compound  space group  case  functional  remark  classical electron capture barrier at charge 0 from the configuration coordinate diagram [eV]  electron capture barrier from Marcus theory (initial charge state 0) [eV]  Marcus-theory energy barrier to hole capture, initial charge -1 [eV]
4H-carborundum  P6_3mc  complex formed by a F interstitial defect and a C-on-Si antisite defect (F_i–C_Si), h configuration on the Si sublattice, M(q = 0) = 1 μ_B, M(q = -1) = 0 μ_B, with the q = -1 state metastable  DD-r²SCAN  one charge is never the lowest (negative U); the pair isn't bound at some charges; such barriers missed their lab check, and real ones can be far lower  0.01  0.05  1.53